Calculated properties

| Crystal | Symmetry | Case | experiment | Functional | Remark | WF [eV] |
|---|---|---|---|---|---|---|
| Ca2In2Bi3 | C2/m | (110) surface, 8.7 Å film | - | optB88-vdW | - | 3.9 |
| Au₂RhSc | I4/mmm | (100) face, 7.8 Å thick film | - | DFT-PBEsol | - | 4.4 |
| ZnLa₂Ca | Immm | (010) face, 10.8 Å thick film | - | r2SCAN+D3(BJ) | - | 2.8 |
| VZnGa2 | I-4m2 | (100) surface, 9.1 Å film | - | DFT-PBEsol | - | 4.4 |
| TiMgN₂ | R-3m | (11-20) face, 4.5 Å thick film | - | DFT-PBEsol | - | 3.9 |
| Fe2Pd6Ag | - | (001) film, about 8 Å thick (on the ordered crystal's own axes), with Ni for the outermost Fe | - | MS0 | - | 4.6 |
| Pt5Ni | P-62m | (10-10) surface, 4.1 Å film | - | DFT (r2SCAN) | doubtful | 5.1 |
| BaPdZnSb2 | P4/nmm | (110) surface, 9.5 Å film | - | hybrid DFT (HSE06) | - | 3.6 |
| NiRh₈ | I4/mmm | (001) face, 7.5 Å thick film | - | HISS | - | 5.4 |
| Rh₃W | I4/mmm | (100) face, 5.7 Å thick film | - | hybrid DFT (HSE06) | - | 4.7 |
| Cu2O | P43212 | (101) surface, 3.5 Å film | Cu2O (Pn-3m): work function 4.9 eV (photoemission spectroscopy) | DFT-PBEsol | - | 4.9 |
| CuLa₂Si | R3m | (11-20) face, 6.3 Å thick film | - | DFT (LDA) | - | 3.3 |
| Ba2AuSe | Pmmn | (001) surface, 9.4 Å film | - | hybrid DFT (HSE06) | - | 2.3 |
| Ti3TaGa2C2 | P3m1 | (11-20) surface, 4.6 Å film | - | hybrid DFT (HSE06) | - | 3.8 |
| AuZn5 | P-62m | (10-10) surface, 8.2 Å film | - | r2SCAN+SOC | - | 4.0 |
| RuTaTi₄ | C2/m | (010) face, 11.1 Å thick film | - | DFT-PBEsol | - | 4.5 |